Formula	Symmetry	Theory	Remark	Alloy formation enthalpy from the C2/m parent compounds K2HgCl4 and K2HgBr4 [meV per atom]
K2HgBrCl3	Cm	r2SCAN meta-GGA	doubtful: the cell and its end members may not have kept one structure	0.204